Computed values

PET-OMat-S (machine-learned potential) predicts that MnPdCo3Ni3 [Amm2] has a shear modulus (Hill average) of 74.86 GPa, a Young's modulus (Hill average) of 196.2 GPa, a Poisson's ratio (Hill average) of 0.311, a longitudinal speed of sound in a polycrystal of 5.466 km/s, a transverse speed of sound in a polycrystal of 2.865 km/s and an elastic Debye temperature of 420.2 K. PET-OMAD-S (machine-learned potential) predicts that Pb6Se5Te [P-3m1] has a shear modulus (Hill average) of 21.70 GPa, a Young's modulus (Hill average) of 56.30 GPa, an elastic constant C11 of 75.37 GPa, an elastic constant C12 of 24.55 GPa, an elastic constant C13 of 39.51 GPa and an elastic constant C33 of 58.75 GPa. DFT-PBEsol predicts that chalcopyrite TlAgTe2 (cell parameters taken from AgInTe2) has a shear modulus (Hill average) of 11.75 GPa, a Young's modulus (Hill average) of 32.61 GPa, an elastic constant C11 of 57.39 GPa, an elastic constant C12 of 43.81 GPa, an elastic constant C13 of 43.71 GPa and an elastic constant C33 of 56.48 GPa. PET-OMat-S (machine-learned potential) gives Fe4Co8Ga3Si [Pm-3m] a shear modulus (Hill average) of 84.78 GPa, a Young's modulus (Hill average) of 221.7 GPa, an elastic constant C11 of 250.8 GPa, an elastic constant C12 of 162.3 GPa, an elastic constant C44 of 130.7 GPa and a Poisson's ratio (Hill average) of 0.307. SevenNet-0 (machine-learned potential) gives Zn2Hg3Mg2Se7 [R3m] a shear modulus (Hill average) of 13.59 GPa, a Young's modulus (Hill average) of 37.06 GPa, an elastic constant C11 of 66.92 GPa, an elastic constant C12 of 33.63 GPa, an elastic constant C13 of 31.73 GPa and an elastic constant C33 of 79.91 GPa. PET-OMAD-S+D3(BJ) (machine-learned potential) gives Li2MgI4 [Cmmm] a shear modulus (Hill average) of 15.80 GPa, a Young's modulus (Hill average) of 38.58 GPa, a Poisson's ratio (Hill average) of 0.221, a longitudinal speed of sound in a polycrystal of 3.032 km/s, a transverse speed of sound in a polycrystal of 1.815 km/s and an elastic Debye temperature of 199.3 K. MACE-MPA-0 (machine-learned potential) predicts that SnMgCl6 [P312] has a shear modulus (Hill average) of 15.81 GPa, a Young's modulus (Hill average) of 40.01 GPa, an elastic constant C11 of 48.69 GPa, an elastic constant C12 of 18.97 GPa, an elastic constant C13 of 16.12 GPa and an elastic constant C33 of 56.11 GPa. DFT-r2SCAN gives MoSc2O6 [I-42m] (cell parameters taken from Lu2MoO6) a shear modulus (Hill average) of 40.49 GPa, a Young's modulus (Hill average) of 105.9 GPa, an elastic constant C11 of 127.5 GPa, an elastic constant C12 of 91.95 GPa and an elastic constant C13 of 51.02 GPa.